[r2SCAN] GaB6 [P-3m1]: V/N = 9.4 A^3/atom
[r2SCAN] Cu2W3SiC [Fd-3m]: net magnetic moment μ = 0.00 μB per atom